First-principles data

When the (100) surface of Pt4Ni3Sn (I4/mmm) (5.8 Å film) is calculated with HSE06 (remark: doubtful: it includes the strain energy of another functional's geometry), the surface energy is 1.66 J/m2.